Computed values

compound & symmetry & system & theory & net spin moment of the cell [μB] & largest spin moment on one atom [μB] \\
\hline
tetragonal BaO2 & I4/mmm & K substituting for Ba, 1 in 8 & PBEsol & 0.967 & 0.067 \\
monoclinic Li2 Na3 O6 Re1 & #5 & Pb-for-Na substitution (site 3 of 3), on 1 of 9 sublattice sites & PBEsol & 0.999 & 0.304 \\